Simulation summary

the seventh transition state in the aqueous cleavage of the Si-N bond of Si(NH2)2F-NHSiH3 (a cluster model of silicon nitride) by NH2OH (by its O), 3 further explicit waters, etchant at 1 mol/L, associative path; at this point: H transfer; ωB97M-V/SMD//B3LYP-D4; Si-N Wiberg bond order (bond to the leaving group) 0.41; intrinsic atomic orbital charge on the central Si 1.80 e; intrinsic atomic orbital charge on the leaving N -0.92 e
intermediate 1 for Si-N cleavage of Si(NH2)3-N(SiH3)2 (Si3N4 cluster model) by H3PO4 in aqueous solution, 3 further explicit waters, etchant at 1 mol/L, associative path; at this point: adduct; ωB97M-V/SMD//B3LYP-D4; Si-N Wiberg bond order (bond to the leaving group) 0.67; intrinsic atomic orbital charge on the central Si 1.71 e; intrinsic atomic orbital charge on the leaving N -1.34 e; Si-O Wiberg bond order (new bond) 0.49
fourth intermediate in the aqueous cleavage of the Si-N bond of Si(NH2)3-NHSiH3 (a cluster model of silicon nitride) by H3PO4, 3 further explicit waters, etchant at 1 mol/L, associative path; at this point: adduct; ωB97M-V/SMD//B3LYP-D4; Si-N Wiberg bond order (bond to the leaving group) 0.43; intrinsic atomic orbital charge on the central Si 1.73 e; intrinsic atomic orbital charge on the leaving N -0.93 e; Si-O Wiberg bond order (new bond) 0.63
the third intermediate in the aqueous cleavage of the Si-N bond of SiH2(NH2)-NHSiH3 (a cluster model of hydrogen-rich nitride or polysilazane) by HF2⁻, 3 further explicit waters, etchant at 1 mol/L, associative path; at this point: adduct; ωB97M-V/SMD//B3LYP-D4; Si-N Wiberg bond order (bond to the leaving group) 0.40; intrinsic atomic orbital charge on the central Si 1.40 e; intrinsic atomic orbital charge on the leaving N -0.96 e
the first transition state in the aqueous cleavage of the Si-N bond of Si(NHSiH3)2F-NHSiH3 (a cluster model of silicon nitride) by two HF, 3 further explicit waters, etchant at 1 mol/L, its parts already together, associative path; at this point: Si-F forms; ωB97M-V/SMD//B3LYP-D4; Si-N Wiberg bond order (bond to the leaving group) 0.85; intrinsic atomic orbital charge on the central Si 1.87 e; intrinsic atomic orbital charge on the leaving N -1.19 e; Si-F Wiberg bond order (forming bond) 0.06
the first intermediate in the aqueous cleavage of the Si-N bond of Si(NH2)3-NHSiH3 (a cluster model of silicon nitride) by H2O2 (keeping its O-O bond), 3 further explicit waters, etchant at 1 mol/L, associative path; at this point: adduct; ωB97M-V/SMD//B3LYP-D4; Si-N Wiberg bond order (bond to the leaving group) 0.73; intrinsic atomic orbital charge on the central Si 1.71 e; intrinsic atomic orbital charge on the leaving N -1.18 e; Si-O Wiberg bond order (new bond) 0.52
the third intermediate in the aqueous cleavage of the Si-N bond of Si(NH2)2(OH)-NHSiH3 (a cluster model of silicon nitride) by acetic acid, 3 further explicit waters, etchant at 1 mol/L, associative path; at this point: adduct; ωB97M-V/SMD//B3LYP-D4; Si-N Wiberg bond order (bond to the leaving group) 0.77; intrinsic atomic orbital charge on the central Si 1.79 e; intrinsic atomic orbital charge on the leaving N -1.19 e
transition state 2 of the aqueous-phase Si(NH2)3-NHBH2 + HF reaction (Si–N scission, cluster model of SiBN), 3 further explicit waters, etchant at 1 mol/L, associative path; at this point: Si-O forms and 2 H transfers; ωB97M-V/SMD//B3LYP-D4; Si-N Wiberg bond order (bond to the leaving group) 0.60; intrinsic atomic orbital charge on the central Si 1.76 e; intrinsic atomic orbital charge on the leaving N -0.91 e; Si-O Wiberg bond order (forming bond) 0.34
the first intermediate in the aqueous cleavage of the Si-N bond of Si(SiH3)(NH2)2-NHSiH3 (a cluster model of silicon-rich nitride) by HF2⁻, 3 further explicit waters, etchant at 1 mol/L, associative path; at this point: adduct; ωB97M-V/SMD//B3LYP-D4; Si-N Wiberg bond order (bond to the leaving group) 0.77; intrinsic atomic orbital charge on the central Si 1.43 e; intrinsic atomic orbital charge on the leaving N -1.18 e; Si-F Wiberg bond order (new bond) 0.44
fourth intermediate in the aqueous cleavage of the Si-N bond of Si(NH2)2(OH)-N(SiH3)2 (a cluster model of silicon nitride) by HF, 3 further explicit waters, etchant at 1 mol/L, associative path; at this point: adduct; ωB97M-V/SMD//B3LYP-D4; Si-N Wiberg bond order (bond to the leaving group) 0.46; intrinsic atomic orbital charge on the central Si 1.80 e; intrinsic atomic orbital charge on the leaving N -1.13 e; Si-F Wiberg bond order (new bond) 0.50
the third transition state in the aqueous cleavage of the Si-N bond of Si(OSiH3)(NH2)2-NHSiH3 (a cluster model of silicon oxynitride) by water (helped by H3PO4), 3 further explicit waters, etchant at 1 mol/L, associative path; at this point: Si-O forms; ωB97M-V/SMD//B3LYP-D4; Si-N Wiberg bond order (bond to the leaving group) 0.74; intrinsic atomic orbital charge on the central Si 1.78 e; intrinsic atomic orbital charge on the leaving N -1.18 e; Si-O Wiberg bond order (forming bond) 0.11
sixth transition state in the aqueous cleavage of the Si-N bond of Si(NH2)2(OH)-NHSiH3 (a cluster model of silicon nitride) by HF, 3 further explicit waters, etchant at 1 mol/L, associative path; at this point: H transfer; ωB97M-V/SMD//B3LYP-D4; Si-N Wiberg bond order (bond to the leaving group) 0.44; intrinsic atomic orbital charge on the central Si 1.80 e; intrinsic atomic orbital charge on the leaving N -0.94 e
first transition state in the aqueous cleavage of the Si-N bond of Si(OSiH3)3-NHSiH3 (a cluster model of silicon oxynitride) by H3PO4, 3 further explicit waters, etchant at 1 mol/L, associative path; at this point: Si-O forms; ωB97M-V/SMD//B3LYP-D4; Si-N Wiberg bond order (bond to the leaving group) 0.57; intrinsic atomic orbital charge on the central Si 1.87 e; intrinsic atomic orbital charge on the leaving N -0.95 e; Si-O Wiberg bond order (forming bond) 0.23
Si(NHSiH3)2F–NHSiH3 molecule in water, before the bond indicated by the dash is attacked; ωB97M-V/SMD//B3LYP-D4; Si-N Wiberg bond order (bond to the leaving group) 0.79; intrinsic atomic orbital charge on the central Si 1.86 e; intrinsic atomic orbital charge on the leaving N -1.20 e; HOMO energy -10.020 eV; LUMO energy (may be a diffuse state) 0.860 eV
first intermediate in the aqueous cleavage of the Si-N bond of Si(NH2)3-N(CH3)2 (a cluster model of SiCN) by acid hydrolysis with H3O⁺, 3 further explicit waters, etchant at 1 mol/L, associative path; at this point: adduct; ωB97M-V/SMD//B3LYP-D4; Si-N Wiberg bond order (bond to the leaving group) 0.44; intrinsic atomic orbital charge on the central Si 1.70 e; intrinsic atomic orbital charge on the leaving N -0.47 e; Si-O Wiberg bond order (new bond) 0.37
the fifth transition state in the aqueous cleavage of the Si-N bond of Si(OH)3-N(SiH3)2 (a cluster model of silicon nitride) by HF with H3PO4, 3 further explicit waters, etchant at 1 mol/L, its parts already together, associative path; at this point: Si-N breaks; ωB97M-V/SMD//B3LYP-D4; Si-N Wiberg bond order (bond to the leaving group) 0.22; intrinsic atomic orbital charge on the central Si 1.94 e; intrinsic atomic orbital charge on the leaving N -1.14 e
fifth intermediate in the aqueous cleavage of the Si-N bond of SiF2-NH in the ring SiF2NH(SiH2NH)2 (a cluster model of silicon nitride) by acid hydrolysis with H3O⁺, 3 further explicit waters, etchant at 1 mol/L, associative path; at this point: adduct; ωB97M-V/SMD//B3LYP-D4; Si-N Wiberg bond order (bond to the leaving group) 0.43; intrinsic atomic orbital charge on the central Si 1.94 e; intrinsic atomic orbital charge on the leaving N -0.95 e; Si-O Wiberg bond order (new bond) 0.82
third transition state in the aqueous cleavage of the Si-N bond of Si(NH2)2F-NHSiH3 (a cluster model of silicon nitride) by acid hydrolysis with H3O⁺, 1 further explicit water, etchant at 1 mol/L, associative path; at this point: Si-O forms and H transfer; ωB97M-V/SMD//B3LYP-D4; Si-N Wiberg bond order (bond to the leaving group) 0.54; intrinsic atomic orbital charge on the central Si 1.82 e; intrinsic atomic orbital charge on the leaving N -1.10 e; Si-O Wiberg bond order (forming bond) 0.40
the intermediate in the aqueous cleavage of the Si-N bond of Si(OH)-NH at a corner of the cage Si4(NH)6, whose other corners bear H (a cluster model of silicon nitride) by OH⁻, 3 further explicit waters, etchant at 1 mol/L, associative path; at this point: adduct; ωB97M-V/SMD//B3LYP-D4; Si-N Wiberg bond order (bond to the leaving group) 0.66; intrinsic atomic orbital charge on the central Si 1.72 e; intrinsic atomic orbital charge on the leaving N -1.17 e
the intermediate in the aqueous cleavage of the Si-N bond of Si(NH2)-NH at a corner of the cage Si4(NH)6, whose other corners bear H (a cluster model of silicon nitride) by water (helped by H3PO4), 3 further explicit waters, etchant at 1 mol/L, associative path; at this point: adduct; ωB97M-V/SMD//B3LYP-D4; Si-N Wiberg bond order (bond to the leaving group) 0.45; intrinsic atomic orbital charge on the central Si 1.69 e; intrinsic atomic orbital charge on the leaving N -0.96 e; Si-O Wiberg bond order (new bond) 0.41
first transition state in the aqueous cleavage of the Si-N bond of Si(OH)3-NH2 (a cluster model of silicon nitride) by water (helped by F⁻), 3 further explicit waters, etchant at 1 mol/L, associative path; at this point: Si-O forms; ωB97M-V/SMD//B3LYP-D4; Si-N Wiberg bond order (bond to the leaving group) 0.45; intrinsic atomic orbital charge on the central Si 1.83 e; intrinsic atomic orbital charge on the leaving N -0.77 e; Si-O Wiberg bond order (forming bond) 0.26
first intermediate in the aqueous cleavage of the Si-N bond of Si(NH2)2-NH in the ring Si(NH2)2NH(SiH2NH)2 (a cluster model of silicon nitride) by F⁻, 3 further explicit waters, etchant at 1 mol/L, associative path; at this point: adduct; ωB97M-V/SMD//B3LYP-D4; Si-N Wiberg bond order (bond to the leaving group) 0.72; intrinsic atomic orbital charge on the central Si 1.72 e; intrinsic atomic orbital charge on the leaving N -1.19 e; Si-F Wiberg bond order (new bond) 0.38
second transition state in the aqueous cleavage of the Si-N bond of Si(NH2)3-NHSiH3 (a cluster model of silicon nitride) by OH⁻ with N(CH3)4⁺, 3 further explicit waters, etchant at 1 mol/L, its parts already together, associative path; at this point: H transfer; ωB97M-V/SMD//B3LYP-D4; Si-N Wiberg bond order (bond to the leaving group) 0.70; intrinsic atomic orbital charge on the central Si 1.69 e; intrinsic atomic orbital charge on the leaving N -1.18 e
intermediate 1 for Si-N cleavage of Si(NH2)3-N(SiH3)2 (Si3N4 cluster model) by HF in aqueous solution, 3 further explicit waters, etchant at 1 mol/L, associative path; at this point: adduct; ωB97M-V/SMD//B3LYP-D4; Si-N Wiberg bond order (bond to the leaving group) 0.65; intrinsic atomic orbital charge on the central Si 1.76 e; intrinsic atomic orbital charge on the leaving N -1.34 e; Si-F Wiberg bond order (new bond) 0.48
fifth transition state in the aqueous cleavage of the Si-N bond of Si(NH2)2F-NHSiH3 (a cluster model of silicon nitride) by H2O2 (keeping its O-O bond), 3 further explicit waters, etchant at 1 mol/L, associative path; at this point: Si-O forms; ωB97M-V/SMD//B3LYP-D4; Si-N Wiberg bond order (bond to the leaving group) 0.74; intrinsic atomic orbital charge on the central Si 1.85 e; intrinsic atomic orbital charge on the leaving N -1.21 e; Si-O Wiberg bond order (forming bond) 0.06
third transition state in the aqueous cleavage of the Si-N bond of SiF3-N(SiH3)2 (a cluster model of silicon nitride) by F⁻, 3 further explicit waters, etchant at 1 mol/L, associative path; at this point: 3 H transfers; ωB97M-V/SMD//B3LYP-D4; Si-N Wiberg bond order (bond to the leaving group) 0.49; intrinsic atomic orbital charge on the central Si 1.93 e; intrinsic atomic orbital charge on the leaving N -1.28 e
Si(CH2SiH3)(OH)2-NHSiH3 (SiCN cluster model) + F⁻ at TS1 of aqueous Si-N bond cleavage, 3 further explicit waters, etchant at 1 mol/L, associative path; at this point: Si-F forms; ωB97M-V/SMD//B3LYP-D4; Si-N Wiberg bond order (bond to the leaving group) 0.75; intrinsic atomic orbital charge on the central Si 1.76 e; intrinsic atomic orbital charge on the leaving N -1.18 e; Si-F Wiberg bond order (forming bond) 0.22
second intermediate in the aqueous cleavage of the Si-N bond of Si(NH2)3-NHSiH3 (a cluster model of silicon nitride) by F⁻ with NH4⁺, 3 further explicit waters, etchant at 1 mol/L, its parts already together, associative path; at this point: adduct; ωB97M-V/SMD//B3LYP-D4; Si-N Wiberg bond order (bond to the leaving group) 0.39; intrinsic atomic orbital charge on the central Si 1.77 e; intrinsic atomic orbital charge on the leaving N -0.96 e; Si-F Wiberg bond order (new bond) 0.48
first transition state (TS1) for breaking the Si-N bond of the Si3N4 model cluster SiH(OH)2-NHSiH3 with HF in water, 3 further explicit waters, etchant at 1 mol/L, associative path; at this point: Si-F forms; ωB97M-V/SMD//B3LYP-D4; Si-N Wiberg bond order (bond to the leaving group) 0.55; intrinsic atomic orbital charge on the central Si 1.62 e; intrinsic atomic orbital charge on the leaving N -0.96 e; Si-F Wiberg bond order (forming bond) 0.16
the first transition state in the aqueous cleavage of the Si-N bond of Si(NH2)2(OH)-NH2 (a cluster model of silicon nitride) by acid hydrolysis with H3O⁺, 3 further explicit waters, etchant at 1 mol/L, associative path; at this point: Si-O forms; ωB97M-V/SMD//B3LYP-D4; Si-N Wiberg bond order (bond to the leaving group) 0.52; intrinsic atomic orbital charge on the central Si 1.81 e; intrinsic atomic orbital charge on the leaving N -0.77 e; Si-O Wiberg bond order (forming bond) 0.11
the seventh transition state in the aqueous cleavage of the Si-N bond of Si(NH2)2(OH)-NHSiH3 (a cluster model of silicon nitride) by HF, 3 further explicit waters, etchant at 1 mol/L, associative path; at this point: Si-N breaks; ωB97M-V/SMD//B3LYP-D4; Si-N Wiberg bond order (bond to the leaving group) 0.18; intrinsic atomic orbital charge on the central Si 1.83 e; intrinsic atomic orbital charge on the leaving N -0.98 e
fourth transition state in the aqueous cleavage of the Si-N bond of Si(NH2)F2-N(SiH3)2 (a cluster model of silicon nitride) by water (helped by H3PO4), 3 further explicit waters, etchant at 1 mol/L, associative path; at this point: Si-O breaks and H transfer; ωB97M-V/SMD//B3LYP-D4; Si-N Wiberg bond order (bond to the leaving group) 0.66; intrinsic atomic orbital charge on the central Si 1.86 e; intrinsic atomic orbital charge on the leaving N -1.34 e